Computed values

zincblende gallium(III) arsenide (F$\bar{4}$3m, cubic), interstitial cobalt, +1 charge state with 2 unpaired e⁻ | HSE06 | on-site IFC of Co (isotropic): 3.2 eV/Å²